formula; symmetry; functional; shear modulus [GPa]; Young's modulus [GPa]; Poisson ratio; density [g/cm³]; hydrostatic bulk modulus [GPa]; universal anisotropy index
V-Co compound V₃Co; Pm3̄n; r2SCAN; 120; 307; 0.28; 7.15; 229; 0.28